Simulation summary

decomposition of chemisorbed or physisorbed CH₃Cl to surface-bound CH₃ and Cl on Al/Sc-terminated Al₃Sc(111) by optB88-vdW//rev-vdW-DF2 (remark: not checked against measurements) → reaction energy at infinite separation of the adsorbed species -1.74 eV
Mo(CH₃C(CH₂)(CH₃)N)((CH₃)₃CN)* → Mo((CH₃)₃CN)* + CH₃C(CH₂)(CH₃)N* on the Mo(321) surface by r2SCAN+rVV10//rev-vdW-DF2 (remark: this method puts whole depositions too far uphill) → reaction energy at infinite separation of the adsorbed species 0.30 eV
fluorinated (0001)-oriented alpha-phase Al₂O₃, fluorine areal density 15.3×10¹⁴ cm⁻², ligand transfer F* + BCl3 → Cl* + BFCl2, which hands Cl to a top Al atom (originally bonded to 3 O and 3 F; already with 1 Cl in place of as many F), 1.37 nm² cell by HSE06-D3(BJ)//r2SCAN+rVV10 (remark: not checked against measurements; a surface atom is also pulled from its site) → energy of the adsorbed products relative to the separated reactants, before desorption 1.81 eV
methylated silica glass (SiCOH) with three Si atoms for every two methyl groups (simulation cell Si₂₇C₁₈O₄₅H₅₄), reaction Si-CH3 + HCl → Si-Cl + CH4 of one molecule with one Si-CH3 bond, lowest found in a search over such bonds by r2SCAN+rVV10 (remark: this method missed its lab check on reaction energies; the glass is a bond-switching model) → E_products − E_reactants (free molecule and empty glass as reactants, byproduct removed to the gas phase) -1.14 eV
the reaction CH3CHCH2* → CH3CHCH* + H* on Ru(0001) by rev-vdW-DF2 (remark: not checked against measurements) → reaction energy at infinite separation of the adsorbed species -0.37 eV
C₂H₂* → CHC* + H* on Ir(211) by rev-vdW-DF2 (remark: not checked against measurements) → reaction energy at infinite separation of the adsorbed species -0.36 eV
(0001)-oriented β-Si₃N₄ covered by NH₂ and NH species at respective areal densities of 6.0 and 6.0 per nm², etch step (*N)2(*NH)Si(SH) + HF(g) → (*N)2SiF(SH) + *NH2 (HF breaking the Si-N back bond (to *NH)), 1.50 nm² cell by rev-vdW-DF2//r2SCAN+rVV10 (remark: not checked against measurements; other bonds change too) → reaction energy E_rxn of product formation at the best site located, referenced to infinitely separated reactants 1.24 eV
surface reaction CCHCCHCO_ads → CHCCHC_ads + CO_ads over Rh(111) by rev-vdW-DF2 (remark: not checked against measurements) → reaction energy at infinite separation of the adsorbed species -0.57 eV
CHCHCHCC* → CHCHCH* + C2* on Si-terminated PtSi(011) (lattice parameters b < a < c) by RPBE//rev-vdW-DF2 (remark: not checked against measurements; the surface itself rearranges) → reaction energy at infinite separation of the adsorbed species 1.09 eV
the reaction Ti(N(CH3)2)(NH)* → Ti(NH)* + N(CH3)2* on N/Ti-terminated TiN(100) by optB88-vdW//rev-vdW-DF2 (remark: this method puts whole depositions too far uphill) → reaction energy at infinite separation of the adsorbed species 1.56 eV
hydrogenated amorphous silicon carbonitride (SiCN:H) with 39% H (modelled as Si36N22C28H54), reaction Si-N + HBr → Si-Br + H-N of one molecule with one Si-N bond, mean over 3 typical bonds by r2SCAN+rVV10 (remark: this method missed its lab check on reaction energies; the glass is a bond-switching model; many such bonds gave no path) → energy of reaction from the separated gas molecule and glass, negative when energetically favored -0.31 eV
bare W(110) surface, reaction Si2Cl6 → Si2Cl3* + Cl* + Cl* + Cl* (in which further bonds part too), 1.13 nm² cell by optB88-vdW//r2SCAN+rVV10 (remark: not checked against measurements; other bonds change too) → energy of the adsorbed products relative to the separated reactants, with surface annealing -5.40 eV
Langmuir–Hinshelwood step MoF* + H* → Mo* + HF* on Si-terminated tetragonal MoSi₂(112) by optB88-vdW//rev-vdW-DF2 (remark: this method puts whole depositions too far uphill) → reaction energy at infinite separation of the adsorbed species 2.13 eV
amorphous WO₃ surface bearing 4.1 OH groups per square nanometer, a model of the native oxide on W metal, reaction O-[C5H13O2Si]* + Hf(NMe2)4 → O-Hf(NMe2)3* + [C5H13O2Si]NMe2 (Hf(NMe2)4 = tetrakis(dimethylamido)hafnium) at a full inhibitor layer of trimethoxy(propyl)silane (bound by Si(nPr)(OMe)3 + H* → SiC5H13O2* + CH4O; 2.0 per nm²), less one molecule per cell,, 1.46 nm² cell by optB88-vdW//r2SCAN+rVV10 (remark: not checked against measurements; one patch of a glass that a learned potential made; the separated products may be too high) → ΔE_rxn (separated reactants → separated products) -0.44 eV
cleavage of hydrogen from surface-bound CH₄, with CH₃ and H both staying adsorbed, on RuAl(100) terminated by aluminum by r2SCAN+rVV10//rev-vdW-DF2 (remark: not checked against measurements) → reaction energy at infinite separation of the adsorbed species 0.25 eV
step TiCl₄* + H* → TiCl₃* + HCl* on the Si-terminated (111) facet of the C54 phase of TiSi₂ by r2SCAN+rVV10//rev-vdW-DF2 (remark: this method puts whole depositions too far uphill) → reaction energy at infinite separation of the adsorbed species 1.06 eV
reaction chd* → cyclo[CH2CHCHCHCHCH]* + H* on Si-terminated tetragonal WSi2(112), chd: 1,3-cyclohexadiene by rev-vdW-DF2 (remark: not checked against measurements) → reaction energy at infinite separation of the adsorbed species 0.03 eV
hydroxylated α-cristobalite SiO₂(101) with 4.9 single silanols per nm², reaction O-Sn(NMe2)3* + O → O-Sn(NMe2)2(NMeCH2)* + OH (hydrogen abstraction by a radical; following O-H* + Sn(NMe2)4 → O-Sn(NMe2)3* + HNMe2; the grafted Sn is bonded to one O of the surface), 1.63 nm² cell by ωB97M-V//r2SCAN+rVV10 (remark: not checked against measurements; other bonds change too) → ΔE_rxn from the separated reactants to the separated products -0.77 eV
a-HfO₂ with a surface OH coverage of 6.7 per nm², reaction O-H* + Hf(NMe2)4 → O-Hf(NMe2)3* + HNMe2 (Hf(NMe2)4 = tetrakis(dimethylamido)hafnium) at a full inhibitor layer of hexanethiol (bound by HexSH + OH* → C6H13S* + H2O; 4.2 per nm²), 1.19 nm² cell by rev-vdW-DF2//r2SCAN+rVV10 (remark: not checked against measurements; one patch of a glass that a learned potential made) → ΔEr for forming the adsorbed products from the non-interacting reactants 2.27 eV, ΔE_rxn (separated reactants → separated products) 0.54 eV
decomposition CH₃C(CH₂)NCCHN* → CH₂C(CH₂)NCCHN* + H* over Ni-terminated δ-Ni₂Si(100), indexed with b < a < c by r2SCAN+rVV10//rev-vdW-DF2 (remark: not checked against measurements) → reaction energy at infinite separation of the adsorbed species 0.22 eV
TiHCl₃(ads) → TiCl₃(ads) + H(ads) on Al-terminated γ-TiAl(110) by rev-vdW-DF2 (remark: this method puts whole depositions too far uphill) → reaction energy at infinite separation of the adsorbed species -0.01 eV
MoF* + * → Mo* + F* on Si-terminated Mo₃Si(110), with * a surface site by rev-vdW-DF2 (remark: this method puts whole depositions too far uphill) → reaction energy at infinite separation of the adsorbed species 0.46 eV
reaction Co(acac)3* → Co(CH3C(O)CHC(CH2)O)(acac)2* + H* on Si-terminated CoSi2(111), acac: acetylacetonate by r2SCAN+rVV10//rev-vdW-DF2 (remark: this method puts whole depositions too far uphill) → reaction energy at infinite separation of the adsorbed species -1.04 eV
bare Cu(111) surface, reaction SiH2I2 → SiH2I* + I* at a full inhibitor layer of butanethiol (bound by BuSH → C4H9S* + ½ H2; 6.1 per nm²), less one molecule per cell,, 1.48 nm² cell by optB88-vdW//r2SCAN+rVV10 (remark: not checked against measurements) → ΔEr for forming the adsorbed products from the non-interacting reactants -0.30 eV
elementary step SiHI* → SiI* + H* on the Si-terminated (011) surface of IrSi (axes b < a < c) by rev-vdW-DF2 (remark: not checked against measurements; an adsorbate has partly split) → reaction energy at infinite separation of the adsorbed species 0.13 eV
the reaction CH3CH(CH2)CH3* → CH3C(CH2)CH3* + H* on Al/Ni-terminated NiAl(110) by rev-vdW-DF2 (remark: not checked against measurements) → reaction energy at infinite separation of the adsorbed species -0.07 eV
SiFCH₃* → CH₃* + SiF* step on ruthenium/silicon-terminated CsCl-type RuSi(110) by optB88-vdW//rev-vdW-DF2 (remark: not checked against measurements) → reaction energy at infinite separation of the adsorbed species 0.83 eV
Si(100)-(2×1):H with one H on each dimer atom, etch step (*Si)2(*SiH)SiH + Br2(g) → (*Si)2(*SiH)SiBr + HBr(g) (Br2 replacing H), 1.18 nm² cell by r2SCAN+rVV10 (remark: not checked against measurements; other bonds change too) → ΔE_rxn (separated reactants → separated products) -1.97 eV, energy of the adsorbed products relative to the separated reactants, before desorption -2.17 eV, desorption energy of the gaseous reaction product 0.20 eV
a-Hf₂Si₂O₅N₂, reaction Si-N + NH3 → Si-NH2 + H-N of one molecule with one Si-N bond, at one 1.78 Å bond picked for a low transition state, with the attacked Si bonded to 2 O and 2 N, and the leaving N to 1 Si and 3 Hf at angles of 98°, 112° and 136° to the bond by r2SCAN on r2SCAN+rVV10 geometries (remark: the same calculation in r2SCAN+rVV10 missed its lab check on reaction energies; a learned potential made the glass; other bonds change too; the search is unsure in glasses with a metal) → energy of reaction from the separated gas molecule and glass, negative when energetically favored -0.14 eV
dissociation step Mo(NH)(CO)(ad) → Mo(CO)(ad) + NH(ad) on β-Mo₂N(001) with mixed Mo/N termination by RPBE//rev-vdW-DF2 (remark: this method puts whole depositions too far uphill) → reaction energy at infinite separation of the adsorbed species 0.44 eV
otherwise H-passivated Ge(001)-2×1 surface, reaction Ge2H6(g) → GeH3* + GeH3* (dissociative adsorption; GeH3 goes to the Ge atom and GeH3 to the Si atom) at the two atoms of one dimer (bare Ge and bare Si), 2.56 nm² cell by RPBE//r2SCAN+rVV10 (remark: not checked against measurements; other bonds change too; the product isn't quite the equation's) → reaction energy relative to the separated reactants -0.19 eV
amorphous TiO2 with 4.1 OH per nm², reaction [C5H6N]* + Ru(tmm)(CO)3 → [C5H6N]Ru(tmm)(CO)2* + CO (Ru(tmm)(CO)3 = tricarbonyl(trimethylenemethane)ruthenium) at a full inhibitor layer of pyridine (bound by pyridine + H* → C5H6N*; 1.4 per nm²), 1.46 nm² cell by r2SCAN+rVV10 (remark: not checked against measurements; a product has no bond to the surface, and might desorb; one patch of a glass that a learned potential made; other bonds change too; the reference layer relaxed to a lower form) → ΔEr for forming the adsorbed products from the non-interacting reactants 0.99 eV, ΔE_rxn (separated reactants → separated products) 1.20 eV